DFT results

Calculations on an O atom (bonded to 2 In and 1 Ga; 2.53 Å from the defect) at interstitial H (charge -1; as a hydroxyl; nearest metals Ga at 2.4 Å, Zn at 2.5 Å, Ga at 3.1 Å, Ga at 3.6 Å and Zn at 3.6 Å) in low-density amorphous InGaZnO4 (5.24 g/cm³) with r²SCAN (remark: not checked against measurements; a learned potential made the glass; it may ionize in a larger cell; metals trap two of the electrons, and in HSE06 such forms are almost never as stable as charge +1; includes a lasting rearrangement of the glass; without the cell's charged background, about 0.2 eV higher per unit of positive charge; with the core hole its sign may differ) yield an initial-state O 1s core-level binding energy shift relative to the O average in the defect-free film of -0.17 eV and an initial-state ΔBE(O 1s) vs. the same atom without the defect of -0.53 eV.
With transition-state theory on ωB97M-V//r2SCAN+rVV10, we obtain for phenylphosphonic acid adsorbed on OH-terminated amorphous SiO2 (4.1 OH nm⁻²) (1.45 nm² cell, gas at 10 Pa) (remark: not checked against measurements; one patch of a glass that a learned potential made; the slab has a lower form) a log10(equilibrium coverage) of the molecularly adsorbed species at 250 °C, as a fraction of sites and with reactions neglected of -0.3.
With HSE, we obtain for interstitial C in monoclinic HfO2 (space group P21/c) (charge +1, spin 1/2, about C1 symmetry, nucleus: Hf with 7 O at 2.05 to 2.34 Å and 1 C at 2.32 Å, 2.32 Å from the atom with the most spin) (remark: the isotropic part lacks core polarization) an isotropic component of the ¹⁷⁷Hf hyperfine tensor of -18.2 MHz and a dipolar ¹⁷⁷Hf hyperfine coupling constant T (A∥ = a_iso + 2T) of -0.72 MHz.
With r2SCAN+rVV10, we obtain for a gain peak (mostly the scissor of CH2 bonded to C and Si) in the infrared difference spectrum (after less before, reacting groups only, field normal to the surface, 20 cm-1 line width) of the step Si-H* + Si(nPr)(OMe)3 → Si-Si(nPr)(OMe)2* + MeOH on 2×1-reconstructed (100) face of silicon with one hydrogen atom chemisorbed on every dimer atom (1.2 nm² cell) (remark: the product may have lower forms) a harmonic wavenumber of 1426 cm⁻¹.